According to SevenNet-l3i5 (machine-learned potential), cubic MoTe2 [No. 205] (remark: doubtful: it includes the strain energy of another functional's geometry) has a relative energy E_rel (reference: P21/m structure) of 262.5 meV per atom.
According to PET-OMat-S (machine-learned potential), B2 NiTi [Pm-3m] has a relative energy E_rel (reference: P21/m structure) of 39.48 meV per atom.